First-principles data

crystal, space group, case, method, remark, result
amorphous In-Ga-Zn oxide (In:Ga:Zn = 10:1:1), -, "O atom (bonded to 4 In; 2.92 Å from the defect) (the higher in coupling of 2 such) at an O vacancy holding two H (charge +2; as one H on metal and a hydroxyl; the missing O was bonded to 4 In; nearest metals In at 2.1 Å, In at 2.2 Å, In at 2.3 Å, In at 2.3 Å and In at 3.4 Å)", r2SCAN, such values missed their lab check; a learned potential made the glass, C_Q (e²qQ/h) of ¹⁷O 1.92 MHz; asymmetry parameter η of the electric field gradient tensor 0.64
gas-phase DEA reaction TiF2Cl + e⁻ → TiF2⁻ + Cl, -, -, B2GP-PLYP-D3(BJ)//ωB97X-D3(BJ), not checked against measurements, 0 K thermochemical limit for the reaction 3.78 eV
Si40C44H60 model of a-SiC:H at 42 at% H, -, "reaction Si-C + H2 → Si-H + H-C of one molecule with one Si-C bond, at one 2.1 Å bond picked for a low product, with the attacked Si bonded to 4 C, and the leaving C to 4 Si at angles of 98°, 109° and 128° to the bond", r2SCAN on r2SCAN+rVV10 geometries, not checked against measurements; the glass is a bond-switching model, energy of the pre-reaction complex relative to the gas-phase molecule and the bare glass 1.01 eV
gas-phase ion-pair formation e⁻ + WCl5(NHMe) → WCl5⁻ + NHMe⁺ (rearranged) + e⁻, -, -, ωB97M-V//ωB97X-D3(BJ), not checked against measurements; far from the other functionals, 0 K thermochemical limit for the reaction 4.40 eV
HfO2/GaN(0001) stack, -, O atom (bonded to 4 Hf at 2.07 to 2.28 Å; 4.8 Å into the amorphous HfO2 from the interface at the Ga face (0001) of GaN) in a stack, r2SCAN ΔSCF on HSE06 geometries, atoms' shifts narrowly missed their lab check; one small model of the interface, ΔBE(O 1s) vs. the amorphous HfO2 interior mean 0.14 eV
polar orthorhombic Hf0.5Zr0.5O2 (space group 29) with cation-site Al at 6.25% and compensating O vacancies on 1.56% of the O sublattice, -, "(111) film at +1% biaxial strain, one quasi-random Hf15Zr15Al2O63 cell, uniform polarization reversal through the tetragonal structure", HSE06 on r2SCAN+rVV10 geometries, the tetragonal structure is distorted, calculated band gap (at the transition state) 5.2 eV
one tungsten atom on free-standing monolayer 1H-WS2 with oxygen in place of one sulfur of the upper face, -, "where it lands from above, in a periodic sheet of 81 atoms", HSE06+rVV10 on r2SCAN+rVV10 geometries, -, "HOMO level, with the atom-side vacuum level as zero -4.80 eV; lowest unoccupied eigenvalue aligned to the electrostatic vacuum potential on the atom's side -4.01 eV"
bare Ta(110) substrate, -, "ordered monolayer of the phosphonic acid C4H11O3P (R-PO(OH)2 → RPO3H* + ½ H2, R = butyl), 4.35 molecules per nm², 1 per cell", BEEF-vdW on rev-vdW-DF2 geometries, this kind of calculation missed its lab check; such changes were mostly too negative, work-function modification Δϕ due to the coating -2.43 eV
adlayer of Cp on Al-terminated γ-TiAl(110), -, 1.37 nm² cell, RPBE//rev-vdW-DF2, not checked against measurements; the surface itself rearranges, "average formation energy per adsorbate at a coverage of 5.1 nm⁻², relative to gas-phase CH4 and H2 7.58 eV"
adsorbate-free Rh(111), -, "Cl atom (bonded to 3 Rh of the surface; one of 2 alike) of reacted InCl3 (split into ClIn (on Rh) and 2 × Cl (on Rh)), coverage 1.01 per nm²", r2SCAN on r2SCAN+rVV10 geometries, other products may be lower, "Bader atomic charge q(Cl) in the electronic ground state -0.39 e; Bader charge of Cl with the core hole (hole charge included) -0.01 e; number of electrons gained by the adsorbate on core-hole formation from Bader analysis, which overestimates the charge transfer 0.66"
orthorhombic Bi2O9SrTa2, "Cmc21, no. 36", Pb atom occupying a Bi lattice site (Pb(Bi)), r2SCAN, -, nearest-neighbor Pb-O distance (charge state -1) 2.40 Å; displacement of Pb from the lattice site in charge state -1 0.21 Å
gaseous SiF(NH2)3⁺, -, "doublet, cation of: triaminofluorosilane", ωB97X-D3(BJ), -, Si–F distance 1.571 Å; length of the shortest bond between central Si and ligand N 1.659 Å; longest centre–ligand distance r_max(Si–N) 1.736 Å; smallest ∠(F–Si–N) 106 deg; widest F–Si–N angle 123 deg; smallest angle subtended at silicon by two bonded nitrogen atoms 94 deg
surface reaction BCl* + H* → HCl* + B* on the Ru(0001) surface, -, -, r2SCAN+rVV10//rev-vdW-DF2, not checked against measurements, "surface reaction energy ΔE, each adsorbate in its own cell 1.65 eV"
amorphous In-Ga-Zn-O (In:Ga:Zn = 5:1:6), -, "O atom (bonded to 3 In at 2.10 Å), defect-free, quenched sample 2", r2SCAN, such values missed their lab check; a learned potential made the glass, C_Q (e²qQ/h) of ¹⁷O 4.86 MHz; asymmetry parameter η of the electric field gradient tensor 0.37
gas-phase dissociation Se(OEt) → Se + OEt, -, -, CCSD(T)//ωB97X-D3(BJ), not checked against measurements; a structure keeps a stray imaginary mode, bond cleavage energy at 0 K 2.38 eV
cubic AsB, "F-43m, no. 216", "Sb atom occupying a B lattice site (Sb(B)), neutral, 1e20 defects/cm³", HSE06 (partly with r2SCAN force constants) + T-matrix and Boltzmann transport, "the same calculation in r2SCAN missed its lab check; rough, as its electronic state depends on the k-points; rough, as an atom is too loosely held to be harmonic; the force constants are rough", phonon thermal conductivity at 300 K with the defect's mass mismatch but unchanged force constants 153 W/mK; lattice thermal conductivity κ_L at 300 K including only the force-constant perturbation of the defect 110 W/mK
surface reaction TiCl4_ads + H_ads → TiCl3_ads + HCl_ads on Al-terminated Al3Ti(110), -, -, r2SCAN+rVV10//rev-vdW-DF2, this method puts whole depositions too far uphill; may include the slab's own magnetism, "surface reaction energy ΔE, each adsorbate in its own cell 1.73 eV"
amorphous oxide of In and Zn in the atomic ratio 1:1, -, "O vacancy (charge +1; the missing O was bonded to 3 In; nearest metals In at 2.2 Å, In at 2.2 Å, In at 2.4 Å, Zn at 3.2 Å and Zn at 3.4 Å)", HSE06 on r2SCAN geometries, not checked against measurements; a learned potential made the glass; it may ionize in a larger cell; this form is never the stable one in HSE06, "rms width of the whole ESR spectrum from In, Ga and H hyperfine coupling 169.7 mT; residual In, Ga and H hyperfine-induced ESR width without the dominant nucleus (SD of the full spectrum about its centre) 110.8 mT; PR_spin (fraction of cell, ≈160 atoms) 0.075"
reaction Ti(CH3CH(CH3)O)4(NH)* → Ti(CH3CH(CH3)OH)(CH3CH(CH3)O)3N* on N/Ti-terminated TiN(100), -, -, rev-vdW-DF2, this method missed its lab check, "intrinsic activation energy of the surface step, from the adsorbed reactant 1.38 eV"
HCO adsorbed on Pt(111), -, -, rev-vdW-DF2, -, "d(C_ads–Pt_surf), shortest 1.98 Å; C–H bond distance in the adsorbate 1.12 Å; C–O bond distance in the adsorbate 1.20 Å"
amorphous oxide of In and Zn in the atomic ratio 1:3, -, "O atom (neighbours In at 2.05 Å (which has 4 O), Zn at 2.12 Å (4 O), Zn at 2.14 Å (5 O), Zn at 2.19 Å (5 O); 2.74 Å from the defect) at an O vacancy (charge 0; the missing O was bonded to 1 In and 3 Zn; nearest metals In at 1.7 Å, Zn at 1.8 Å, Zn at 1.9 Å, Zn at 2.3 Å and Zn at 3.4 Å)", r2SCAN with a full core hole, such values missed their lab check; a learned potential made the glass, "O K-edge absorption onset shift relative to the same atom without the defect -0.39 eV; ΔE_centroid (O K-edge XAS, relative to the same atom without the defect) -0.18 eV"
Zn adatom layer on the (110) face of tungsten, -, 1.14 nm² cell, rev-vdW-DF2, -, work function Φ at 0.9 nm⁻² 4.78 eV; average QTAIM (Bader) charge per adsorbate at 0.9 nm⁻² -0.02 e; work function Φ at 14.1 nm⁻² 4.59 eV; average QTAIM (Bader) charge per adsorbate at 14.1 nm⁻² -0.05 e; work function Φ at 17.6 nm⁻² 4.65 eV; average QTAIM (Bader) charge per adsorbate at 17.6 nm⁻² -0.04 e
CH2OH* → HCHO* + H* on the Si-terminated Mo3Si(110) surface, -, -, optB88-vdW//rev-vdW-DF2, not checked against measurements, "surface reaction energy ΔE, each adsorbate in its own cell 0.10 eV"
reaction Mo((CH3)3CN)2(N(CH3)2)2(g) + 6 H2(g) → Mo(s) + 2 CH3NCH2(g) + N2(g) + 8 CH4(g), -, -, rev-vdW-DF2, "this method missed its lab check, putting depositions too far uphill", "reaction energy (electronic) -2.62 eV; ΔG_rxn (200 °C, each gas at 1 bar) -5.50 eV; ΔG_rxn (300 °C, each gas at 1 bar) -6.17 eV; ΔG_rxn (400 °C, each gas at 1 bar) -6.81 eV"
gas-phase reaction CH3CH(CH3)NH2 → CH3CHCH3 + NH2, -, -, rev-vdW-DF2//PBE0-D3(BJ), not checked against measurements, "heat of reaction, ΔH, at 298 K 352.0 kJ/mol"
transition state in the aqueous cleavage of the Si-Si bond of Si(SiH3)F2-SiH3 (a cluster model of silicon) by acid hydrolysis with H3O⁺, -, "3 further explicit waters, etchant at 1 mol/L, direct path with no adduct; at this point: Si-O forms, Si-Si breaks and H transfer", B3LYP-D4/C-PCM, -, "r(Si–Si_leaving) 3.401 Å; imag. freq. (abs. value) 77 cm⁻¹; r(Si–O, forming) 1.660 Å; entering group–reaction centre–leaving group angle 73 deg"
Al(N(CH3)2)2(MeCp) adsorbed on Al/Sc-terminated Al3Sc(111), -, -, detailed balance with unit sticking on r2SCAN+rVV10//rev-vdW-DF2, the same calculation in rev-vdW-DF2 missed its lab check on binding energies, log10(k_des/s⁻¹) at 200 °C -2.2; log10(k_des/s⁻¹) at 300 °C 1.9; log10(k_des/s⁻¹) at 400 °C 4.6
reaction Cu(hfac)(vtms)* + H* → Cu(vtms)* + Hhfac* on Al-terminated θ-CuAl2(001), -, "Hhfac: hexafluoroacetylacetone (enol), hfac: hexafluoroacetylacetonate, vtms: vinyltrimethylsilane, SiC5H12", optB88-vdW//rev-vdW-DF2, this method puts whole depositions too far uphill, "surface reaction energy ΔE, each adsorbate in its own cell -0.30 eV"
Co on Fe(100) in pseudomorphic registry, -, 1 monolayer, r2SCAN+rVV10, -, work function Φ 4.08 eV; minimum first-layer–substrate Fe distance 2.37 Å; first-layer Bader charge per atom -0.13 e; magnitude of the Hirshfeld spin moment per top-layer atom 2.01 μB; E_d − E_F of the surface layer -1.51 eV
amorphous In-Zn oxide (In:Zn = 1:2), -, "O atom (neighbours Zn at 1.91 Å (which has 4 O), Zn at 1.95 Å (3 O), Zn at 1.97 Å (4 O), Zn at 2.11 Å (4 O); 2.5 Å from the defect) at an O vacancy holding two H (charge +1; as two H on metals; the missing O was bonded to 1 In and 3 Zn; nearest metals Zn at 1.7 Å, In at 1.9 Å, Zn at 2.2 Å, Zn at 2.7 Å and In at 3.2 Å)", LAK on r2SCAN geometries, a learned potential made the glass; this form is never the stable one in HSE06, spin-up minus spin-down s-electron count in the atomic PAW sphere 0.003 electrons; p spin population ρ_p inside the atom's PAW sphere 0.080 electrons
AlNi, "Pm-3m, no. 221", "interstitial O (O(i)), most stable site with zero-point energy, O next to 2 Al and 4 Ni, O taken from O2 gas", r2SCAN, not checked against measurements, dissolution energy including zero-point vibrational energy -0.52 eV
electron-induced dipolar dissociation (DD) of an isolated Sr(OH) molecule into Sr⁺ and [OH]⁻, -, -, ωB97M-V//ωB97X-D3(BJ), not checked against measurements, 0 K thermochemical limit for the reaction 7.99 eV